Computed values

CH3CH2CH3 adsorbed on Si-terminated MnP-type RhSi(011) (axes b < a < c) was studied in detailed balance with unit sticking on r2SCAN+rVV10//rev-vdW-DF2 (remark: the same calculation in rev-vdW-DF2 missed its lab check on binding energies), where its log10 of the rate constant for desorption in s⁻¹ at 200 °C equals 11.1, its log10 of the rate constant for desorption in s⁻¹ at 300 °C equals 11.7 and its log10 of the rate constant for desorption in s⁻¹ at 400 °C equals 12.1.
Within detailed balance with unit sticking on r2SCAN+rVV10//rev-vdW-DF2, CpH/Mo(111) (remark: the same calculation in rev-vdW-DF2 missed its lab check on binding energies) is found to have a log10 of the rate constant for desorption in s⁻¹ at 200 °C of -9.6, a log10 of the rate constant for desorption in s⁻¹ at 300 °C of -4.8 and a log10 of the rate constant for desorption in s⁻¹ at 400 °C of -1.5.
Within detailed balance with unit sticking on r2SCAN+rVV10//rev-vdW-DF2, cyclo[CH2CH2CH2CH2CH2] adsorbed on Si-terminated C54-TiSi2(111) (remark: the same calculation in rev-vdW-DF2 missed its lab check on binding energies) is found to have a log10 of the rate constant for desorption in s⁻¹ at 200 °C of 11.8, a log10 of the rate constant for desorption in s⁻¹ at 300 °C of 12.4 and a log10 of the rate constant for desorption in s⁻¹ at 400 °C of 12.8.
Within detailed balance with unit sticking on optB88-vdW//rev-vdW-DF2, SiI3CH2CHCH2 on the Ni/Si-terminated NiSi(010) surface (b < a < c setting) (remark: the same calculation in rev-vdW-DF2 missed its lab check on binding energies) is found to have a log10 of the rate constant for desorption in s⁻¹ at 200 °C of -4.1, a log10 of the rate constant for desorption in s⁻¹ at 300 °C of 0.1 and a log10 of the rate constant for desorption in s⁻¹ at 400 °C of 3.1.
Within detailed balance with unit sticking on rev-vdW-DF2, cyclo[CH2CH2CH2CHCH] on Si-terminated tetragonal MoSi2(112) (remark: this method missed its lab check on binding energies) is found to have a log10 of the rate constant for desorption in s⁻¹ at 200 °C of 4.3, a log10 of the rate constant for desorption in s⁻¹ at 300 °C of 6.7 and a log10 of the rate constant for desorption in s⁻¹ at 400 °C of 8.4.
Within detailed balance with unit sticking on rev-vdW-DF2, CH3NH2 on the (111) surface of nickel (remark: this method missed its lab check on binding energies) is found to have a log10 of the rate constant for desorption in s⁻¹ at 200 °C of 5.3, a log10 of the rate constant for desorption in s⁻¹ at 300 °C of 7.2 and a log10 of the rate constant for desorption in s⁻¹ at 400 °C of 8.5.
CH3Cl on the (111) surface of rhodium was studied in detailed balance with unit sticking on optB88-vdW//rev-vdW-DF2 (remark: the same calculation in rev-vdW-DF2 missed its lab check on binding energies), where its log10 of the rate constant for desorption in s⁻¹ at 200 °C equals 8.9, its log10 of the rate constant for desorption in s⁻¹ at 300 °C equals 9.9 and its log10 of the rate constant for desorption in s⁻¹ at 400 °C equals 10.6.
Within detailed balance with unit sticking on rev-vdW-DF2, Al(N(CH3)2)2(EtCp) adsorbed on Al/Ir-terminated IrAl(110) (remark: this method missed its lab check on binding energies) is found to have a log10 of the rate constant for desorption in s⁻¹ at 200 °C of -16.3, a log10 of the rate constant for desorption in s⁻¹ at 300 °C of -9.7 and a log10 of the rate constant for desorption in s⁻¹ at 400 °C of -5.1.
Within detailed balance with unit sticking on r2SCAN+rVV10//rev-vdW-DF2, CH3CH2OH adsorbed on Cu(111) (remark: the same calculation in rev-vdW-DF2 missed its lab check on binding energies) is found to have a log10 of the rate constant for desorption in s⁻¹ at 200 °C of 9.4, a log10 of the rate constant for desorption in s⁻¹ at 300 °C of 10.5 and a log10 of the rate constant for desorption in s⁻¹ at 400 °C of 11.2.
Within detailed balance with unit sticking on r2SCAN+rVV10//rev-vdW-DF2, CH4 adsorbed on Al-terminated RuAl(100) (remark: the same calculation in rev-vdW-DF2 missed its lab check on binding energies) is found to have a log10 of the rate constant for desorption in s⁻¹ at 200 °C of 11.3, a log10 of the rate constant for desorption in s⁻¹ at 300 °C of 11.3 and a log10 of the rate constant for desorption in s⁻¹ at 400 °C of 11.3.
Within detailed balance with unit sticking on optB88-vdW//rev-vdW-DF2, the cyclic fragment cyclo[CH(CH2CH3)CH2CH2CH2CH2] on the Si-terminated IrSi(011) slab (cell axes b < a < c) (remark: the same calculation in rev-vdW-DF2 missed its lab check on binding energies) is found to have a log10 of the rate constant for desorption in s⁻¹ at 200 °C of 8.7, a log10 of the rate constant for desorption in s⁻¹ at 300 °C of 10.1 and a log10 of the rate constant for desorption in s⁻¹ at 400 °C of 11.0.
Within detailed balance with unit sticking on RPBE//rev-vdW-DF2, atomic iodine adsorbed on HfN(100) exposing both Hf and N atoms (remark: the same calculation in rev-vdW-DF2 missed its lab check on binding energies; the program warned about an electronic state) is found to have a log10 of the rate constant for desorption in s⁻¹ at 200 °C of -21.5, a log10 of the rate constant for desorption in s⁻¹ at 300 °C of -15.3 and a log10 of the rate constant for desorption in s⁻¹ at 400 °C of -11.0.
SiI2 adsorbed on Si-terminated PtSi(011) (axes b < a < c) was studied in detailed balance with unit sticking on rev-vdW-DF2 (remark: this method missed its lab check on binding energies), where its log10 of the rate constant for desorption in s⁻¹ at 200 °C equals -6.4, its log10 of the rate constant for desorption in s⁻¹ at 300 °C equals -2.3 and its log10 of the rate constant for desorption in s⁻¹ at 400 °C equals 0.5.
Within detailed balance with unit sticking on RPBE//rev-vdW-DF2, I_ad on TiAl(110) (γ phase, Al-terminated) (remark: the same calculation in rev-vdW-DF2 missed its lab check on binding energies) is found to have a log10 of the rate constant for desorption in s⁻¹ at 200 °C of -9.0, a log10 of the rate constant for desorption in s⁻¹ at 300 °C of -5.0 and a log10 of the rate constant for desorption in s⁻¹ at 400 °C of -2.3.
Ru(10-15) slab with adsorbed cyclo[C(C(CH2)(CH3))CHCHC(CH3)CHCH] was studied in detailed balance with unit sticking on RPBE//rev-vdW-DF2 (remark: the same calculation in rev-vdW-DF2 missed its lab check on binding energies), where its log10 of the rate constant for desorption in s⁻¹ at 200 °C equals 1.9, its log10 of the rate constant for desorption in s⁻¹ at 300 °C equals 5.0 and its log10 of the rate constant for desorption in s⁻¹ at 400 °C equals 7.2.
AlI3 adsorbed on Al-terminated θ-CuAl2(001) was studied in detailed balance with unit sticking on rev-vdW-DF2 (remark: this method missed its lab check on binding energies; some starts fell apart, so it may be short-lived), where its log10 of the rate constant for desorption in s⁻¹ at 200 °C equals -5.3, its log10 of the rate constant for desorption in s⁻¹ at 300 °C equals -1.5 and its log10 of the rate constant for desorption in s⁻¹ at 400 °C equals 1.2.
Within detailed balance with unit sticking on r2SCAN+rVV10//rev-vdW-DF2, SiH3N(C(CH3)(NCH(CH3)2))(CH(CH3)2) adsorbed on a CoSi2(111) slab terminated by Si atoms (remark: the same calculation in rev-vdW-DF2 missed its lab check on binding energies) is found to have a log10 of the rate constant for desorption in s⁻¹ at 200 °C of 8.0, a log10 of the rate constant for desorption in s⁻¹ at 300 °C of 9.9 and a log10 of the rate constant for desorption in s⁻¹ at 400 °C of 11.2.
Within detailed balance with unit sticking on RPBE//rev-vdW-DF2, SiF2 on the (110) surface of tungsten (remark: the same calculation in rev-vdW-DF2 missed its lab check on binding energies) is found to have a log10 of the rate constant for desorption in s⁻¹ at 200 °C of -3.6, a log10 of the rate constant for desorption in s⁻¹ at 300 °C of -0.1 and a log10 of the rate constant for desorption in s⁻¹ at 400 °C of 2.3.
Within detailed balance with unit sticking on optB88-vdW//rev-vdW-DF2, SiI4 adsorbed on Si-terminated ZrSi2(021) (axes c < a < b) (remark: the same calculation in rev-vdW-DF2 missed its lab check on binding energies; some starts fell apart, so it may be short-lived) is found to have a log10 of the rate constant for desorption in s⁻¹ at 200 °C of 0.2, a log10 of the rate constant for desorption in s⁻¹ at 300 °C of 3.0 and a log10 of the rate constant for desorption in s⁻¹ at 400 °C of 5.0.
CH3Br(ads) on Si-terminated WSi2(112), tetragonal phase was studied in detailed balance with unit sticking on rev-vdW-DF2 (remark: this method missed its lab check on binding energies), where its log10 of the rate constant for desorption in s⁻¹ at 200 °C equals 10.6, its log10 of the rate constant for desorption in s⁻¹ at 300 °C equals 11.2 and its log10 of the rate constant for desorption in s⁻¹ at 400 °C equals 11.6.
SiHCl3 on the (111) surface of iridium was studied in detailed balance with unit sticking on optB88-vdW//rev-vdW-DF2 (remark: the same calculation in rev-vdW-DF2 missed its lab check on binding energies; some starts fell apart, so it may be short-lived), where its log10 of the rate constant for desorption in s⁻¹ at 200 °C equals 10.4, its log10 of the rate constant for desorption in s⁻¹ at 300 °C equals 11.2 and its log10 of the rate constant for desorption in s⁻¹ at 400 °C equals 11.8.
Within detailed balance with unit sticking on optB88-vdW//rev-vdW-DF2, Sc(acac)3 adsorbed on Sc/Si-terminated ScSi(010) (axes c < a < b) (acac: acetylacetonate) (remark: the same calculation in rev-vdW-DF2 missed its lab check on binding energies; the program warned about an electronic state) is found to have a log10 of the rate constant for desorption in s⁻¹ at 200 °C of -40.5, a log10 of the rate constant for desorption in s⁻¹ at 300 °C of -29.5 and a log10 of the rate constant for desorption in s⁻¹ at 400 °C of -21.8.
CO(ads) on RhAl(110) with Al/Rh termination was studied in detailed balance with unit sticking on rev-vdW-DF2 (remark: this method missed its lab check on binding energies), where its log10 of the rate constant for desorption in s⁻¹ at 200 °C equals -3.6, its log10 of the rate constant for desorption in s⁻¹ at 300 °C equals -0.3 and its log10 of the rate constant for desorption in s⁻¹ at 400 °C equals 2.0.
Within detailed balance with unit sticking on optB88-vdW//rev-vdW-DF2, atomic F adsorbed on N/Ti-terminated TiN(100) (remark: the same calculation in rev-vdW-DF2 missed its lab check on binding energies) is found to have a log10 of the rate constant for desorption in s⁻¹ at 200 °C of -44.1, a log10 of the rate constant for desorption in s⁻¹ at 300 °C of -33.9 and a log10 of the rate constant for desorption in s⁻¹ at 400 °C of -26.7.